DFT results

r2SCAN+rVV10 on rescaled PBEsol geometries predicts that the [011]-oriented step edge on the (100) face of nickel (space group No. 225) (non-reconstructed (7 -1 1) vicinal slab, 1 ML step height, 8.6 Å terrace width) (remark: this method missed its lab check) has a formation energy per step-edge period of 182 meV and a step formation energy β per unit length of 74.3 meV/Å.
RPBE on rescaled PBEsol geometries gives the [001]-oriented step edge on the (110) face of elemental rhodium (space group No. 225) (non-reconstructed (650) vicinal slab, 1 ML step height, 14.7 Å terrace width) (remark: the same calculation in r2SCAN+rVV10 missed its lab check; not converged with the slab's thickness or the k-mesh) a formation energy per step-edge period of 237 meV and a step formation energy β per unit length of 61.6 meV/Å.
RPBE on rescaled PBEsol geometries gives the step along [010] on the (100) surface of W (space group Im-3m) (unreconstructed, one layer high, from the vicinal (701) surface with terraces 11.1 Å wide) (remark: the same calculation in r2SCAN+rVV10 missed its lab check; not converged with the slab's thickness or the k-mesh; the unreconstructed terrace may be unstable against steps) a formation energy per step-edge period of -93 meV and a step formation energy β per unit length of -29.1 meV/Å.
r2SCAN+rVV10 on rescaled PBEsol geometries gives the square-microfaceted, densely packed step (type A) on the (111) surface, terminated by Ti atoms, of titanium(III) nitride (space group No. 225) (step one layer high on vicinal (112) (terraces 6.9 Å), unreconstructed, termination second lowest in PBEsol energy at midway chemical potentials, lowest-coordinated atom Ti with 3 neighbours, 0.33 more N atoms per period than bulk and terraces) (remark: this method missed its lab check; run without spin, though a magnetic state lies lower; the unreconstructed terrace may be unstable against steps) an E_step per period (μ halfway between the pure-element limits) of -443 meV, a ledge energy per unit length at the centre of the chemical potential window set by the pure elements of -148.1 meV/Å, a titanium-rich step-edge formation energy per repeat (μ_Ti at its pure-element value) of 238 meV and a nitrogen-rich step-edge formation energy per repeat (μ_N at its pure-element value) of -1125 meV.
PBEsol predicts that the [011]-oriented step edge on the (100) face of platinum (space group No. 225) (non-reconstructed (7 -1 1) vicinal slab, 1 ML step height, 9.7 Å terrace width) (remark: the same calculation in r2SCAN+rVV10 missed its lab check; not converged with the slab's thickness or the k-mesh) has a formation energy per step-edge period of 38 meV and a step formation energy β per unit length of 13.8 meV/Å.
r2SCAN+rVV10 on rescaled PBEsol geometries gives the [1-10]-oriented step edge on the (110) face of iridium (space group No. 225) (non-reconstructed (7 7 -1) vicinal slab, 1 ML step height, 13.4 Å terrace width) (remark: this method missed its lab check; not converged with the slab's thickness or the k-mesh; run without spin, though a magnetic state lies lower; the unreconstructed terrace may be unstable against steps) a formation energy per step-edge period of -116 meV and a step formation energy β per unit length of -42.7 meV/Å.